DFT results

## the Σ61 (954)[-111] symmetric tilt grain boundary in bcc Mo
r2SCAN results
minimum Mo–Mo separation: 2.49 Å

## orthorhombic Mo₄P₃ (molybdenum phosphide) (space group Pnma)
rev-vdW-DF2 results
nearest-neighbour Mo-Mo distance: 2.821 Å
d_min(Mo-P): 2.381 Å
nearest-neighbour P-P distance: 3.131 Å

## twin boundary on the (0001) plane of WC-type MoP
r2SCAN results
minimum Mo–Mo separation: 3.18 Å
closest Mo-P approach: 2.44 Å
minimum P–P separation: 3.17 Å

## orthorhombic MoP₂ (molybdenum diphosphide) (space group Cmc2₁)
rev-vdW-DF2 results
nearest-neighbour Mo-Mo distance: 3.158 Å
d_min(Mo-P): 2.486 Å
nearest-neighbour P-P distance: 2.173 Å

## (103)/[010] STGB in C11b MoSi₂
r2SCAN results
minimum Mo–Mo separation: 3.19 Å
closest Mo-Si approach: 2.57 Å
minimum Si–Si separation: 2.57 Å

## Mo at the (10-13)[1-210] symmetric tilt grain boundary in hcp Ru, substituting for Ru, 4.5 solute atoms per nm²
r2SCAN results
minimum Mo–Mo separation: 2.70 Å
closest Mo-Ru approach: 2.75 Å
molybdenum solute charge by Bader partitioning: 0.70 e
change in grain boundary normal expansion with respect to the clean boundary: 0.04 Å